DFT results

| crystal | case | functional | remark | result |
|---|---|---|---|---|
| aqueous cleavage of the Si-H bond of Si-H at a corner of a ten-atom cage cut from silicon and capped with H, as on a (111) face (a cluster model of silicon) by HF2⁻ with NH4⁺ | adduct-free direct pathway, 1 M etchant as a preformed complex, 3 added explicit waters | ωB97M-V/SMD//B3LYP-D4 | this method missed its lab check | gas-phase electronic energy component of the Gibbs free energy of activation at 25 °C 74.9 kJ mol⁻¹; solvation part of ΔG_act (continuum model, T = 25 °C) 4.4 kJ mol⁻¹; contribution of the zero-point energy change to the free energy of activation at 25 °C -4.5 kJ mol⁻¹; thermal enthalpy part of the Gibbs energy barrier at 25 °C 3.6 kJ mol⁻¹; entropic component of the activation free energy (−TΔS, 25 °C) 46.7 kJ mol⁻¹ |
| CO2(ads) on clean Pd(111) | non-dissociative adsorption, θ = 0.95 nm⁻² | r2SCAN+rVV10 | - | minimum nonbonded O(ads)···Pd(surf) distance 2.96 Å; largest change in C-O bond length on adsorption 0.002 Å |
| a free-standing (001) film of 6 cation layers cut from α-PbO2-type (Pbcn) GeO2 | indexed on a 4.3 × 5.3 × 4.8 Å cell, 2×1 cell, with 2 HF taken up on each face per 46 Å² cell | r2SCAN+rVV10 | not checked against measurements; sensitive to the arrangement of H; the k-mesh can miss a band edge | ionisation potential averaged over the two faces 8.35 eV; χ (mean of both faces) 5.80 eV; calculated VBM–CBM gap (counting any surface states) 2.55 eV |
| IrF6 adsorbed on Al/Ir-terminated IrAl(110) precovered with 7.8 H per nm² | 1.02 nm² cell | r2SCAN+rVV10//rev-vdW-DF2 | the same calculation in rev-vdW-DF2 missed its lab check on clean surfaces; the layer rearranges into a higher form than its reference, and a lower one may exist; an adsorbed state may be short-lived | energy of adsorption (negative = exothermic) -4.53 eV |